Compound  Symmetry  Case  Method  Work function [eV]
Au₂SnSb  R3̄m  (112̄0) surface, 8.1 Å film  LDA  4.54